Computed values

According to LAK on r2SCAN geometries, a Zn atom (bonded to 5 O; 2.37 Å from the defect) at interstitial H (charge +1; as a hydroxyl; nearest metals Zn at 2.3 Å, Zn at 2.4 Å, Zn at 2.4 Å, Zn at 2.5 Å and Zn at 2.9 Å) in amorphous In-Zn-O with In:Zn = 1:5 (remark: such values missed their lab check; a learned potential made the glass; includes a lasting rearrangement of the glass) has an electric quadrupole interaction constant C_Q(⁶⁷Zn) of 20.6 MHz.